Calculated properties

Formula; Space group; Case; Functional; Result
δ-SnAu; P6₃/mmc, no. 194; +2% biaxial strain in the (0001) plane; CHGNet 0.3.0 (machine-learned potential); "energy relative to the unstrained cell 2.611 meV/atom; mean in-plane stress, positive in tension 0.885 GPa"
trigonal Al₅ZrC₄; P3m1, no. 156; -; HSE06; energy of formation 0.1 eV/atom
tetragonal Na₂K₂PoS; P4/nmm, no. 129; -; HSE06; volume 32 Å³/atom
MnCu5As; P4/mmm; at 20 GPa; r²SCAN; net moment 0.6 μB/atom